Calculated properties

Within r2SCAN+rVV10, antipolar orthorhombic (Pbca) HfO2 with Ca on 3.12% of the cation sites and Mo on 3.12% of the cation sites (stress-free, one quasi-random Hf30CaMoO64 cell) (remark: not checked against measurements) is found to have a calculated E_gap (counting any defect levels) of 2.10 eV.
Within HSE06, Hf on Zr's site next to Ti on Zr's site in monoclinic ZrO2 in P21/c (charge -2, spin 1, about C1 symmetry, nucleus: Zr with 7 O at 1.98 to 2.32 Å, 3.93 Å from the atom with the most spin) (remark: not checked against measurements) is found to have a C_Q(⁹¹Zr) of -33.2 MHz and a η_EFG of 0.60.
P21/c-phase HfO2 with 6.25% of the cation sites taken by Sc and 3.12% of the anion sites taken by H (0 GPa, Hf30Sc2O62H2 quasirandom supercell, single configuration) was studied in HSE06, where its ⟨ε^S⟩, static relative permittivity equals 16.6, its smallest eigenvalue of the static ε_r tensor at zero strain change equals 14.2, its intermediate principal value of the clamped static dielectric tensor equals 17.1 and its largest principal static dielectric constant at fixed strain equals 18.4.
An ordered monolayer of the alkyne C20H38 (C-H* + R-C≡CH → C-CH=CHR*, R = octadecyl) on diamond(111) with each outermost C atom bearing one H (surface density 3.65 molecules per nm², 1 in each cell) was studied in BEEF-vdW on rev-vdW-DF2 geometries (remark: not checked against measurements), where its average reaction energy per adsorbate (uncoated surface and gas as reference, negative = favourable) equals -2.04 eV.
Ga_Si near the SiO2/Al0.25Ga0.75N polar-face interfaces (within amorphous SiO2, 6.0 Å from interface 1 (Al0.25Ga0.75N (0001), metal face, against SiO2), 4 O neighbours at the site) was studied in TASK (remark: one site in one model; includes a wider rearrangement of the stack; involves a charge at which the stack's own anions bond to each other; the same calculation in HSE06 missed its lab check), where its effective electron correlation energy, U_eff, of the defect in charge state 0 equals 0.83 eV.
Within r2SCAN+rVV10, the band of the Hf-O stretch of OH bonded to Hf (mixed with the bend of OH bonded to Hf; 2 modes per cell) at the reacting site after the step Hf-O-H* + Zr(NMe2)4 → Hf-O-Zr(NMe2)3* + HNMe2 (earlier: HfCl4 binds at O-H and loses Cl as HCl, then H2O replaces the grafted group's Cl with OH, releasing HCl (three times)) on OH-terminated α-cristobalite SiO2(101) with 4.9 single Si-OH groups per nm² (cell area 1.6 nm²) (remark: such values missed their lab check in r2SCAN+rVV10; the product may have lower forms; less sure, as it couples to atoms that were held) is found to have a harmonic vibrational frequency (intensity-weighted average) of 594 cm^-1 and an ω_harm (D in place of H) of 588 cm^-1.
Within r2SCAN+rVV10, the reaction AsH* → As* + H* (decomposition of an adsorbed fragment; the group's H moves to a surface Si atom that is two bonds from its site) bridging the two atoms of one dimer (Si and Si) on otherwise clean Si0.5Ge0.5(001)-(2×1) coherently strained to Si (−2.0% strain) (2.36 nm² surface cell) (remark: this method missed its lab check on barriers; one random arrangement of the alloy) is found to have an activation energy E_a of 0.58 eV and an activation energy for the back reaction of 0.71 eV.
Within rev-vdW-DF2, AlH(CH3)Cl adsorbed on Al/Cu-terminated θ-CuAl2(101) (remark: this method missed its lab check) is found to have a ΔE_ads (negative for stable adsorption) of -1.46 eV and a formation energy relative to Al(s), CH4(g), HCl(g) and H2(g) of -1.49 eV.
Within HSE06 at r2SCAN's lattice, the Al–vacancy complex (Al_Si–V_N) in β-Si3N4 in #176 (charge -1, Cs symmetry, local vibrational mode: the highest of 2, mostly of atoms other than the defect's Al, in a phonon gap) (remark: its lab check passed, but had no case like this) is found to have a vibrational frequency in the harmonic approximation of 829 cm^-1.
the wet-etch step in which HF in water breaks the Hf-O bond of the HfO2 cluster model Hf(OH)3-OHf(OH)3 (1 supplementary explicit water, [etchant] 1 mol/L, the new group coordinating to the metal as the first step) was studied in ωB97M-V/SMD//B3LYP-D4 (remark: this method missed its lab check; the metal has fewer neighbors than in many solids, so may react far more easily than its film; the metal may hold too few waters; ωB97M-V's barriers on metals are below measured ones; forms with a further bridge, which can be much lower, were left out), where its gas-phase electronic component of the free-energy barrier at 25 °C equals 31.9 kJ/mol, its contribution of implicit solvation to the free energy of activation at 25 °C equals 34.9 kJ/mol, its zero-point component ΔE_ZPE of the Gibbs activation energy at 25 °C equals -1.5 kJ/mol, its thermal enthalpy contribution to the Gibbs free energy of activation at 25 °C equals -3.5 kJ/mol and its entropic barrier −TΔS‡ at 25 °C equals 6.4 kJ/mol.
Within harmonic transition-state theory on RPBE//rev-vdW-DF2, the reaction cyclo[C(CH2CH3)(SiH3)CHCHCHCH]* → (EtCp)* + SiH3* on Co/Si-terminated CoSi2(110) (remark: a lower path, on which other bonds change too, may exist; it probably has a faster way to split) is found to have a log10 of the rate constant of the forward reaction in s⁻¹ at 200 °C of -11.6, a log10 of the rate constant of the forward reaction in s⁻¹ at 300 °C of -7.2, a log10 of the rate constant of the forward reaction in s⁻¹ at 400 °C of -4.1, a base-10 logarithm of the per-site reverse rate constant in s⁻¹ at 300 °C and unit coverages of -12.9 and a common logarithm of the reaction probability per molecule striking the surface from the gas at 300 °C of -24.7.
A Ga atom (bonded to 4 O at 1.81 to 1.93 Å) in glassy Ga2O3 (quenched sample no. 5, free of defects) was studied in r2SCAN with semicore states (remark: such values missed their lab check; a learned potential made the glass), where its NQCC C_Q for Ga-71 equals 32.9 MHz.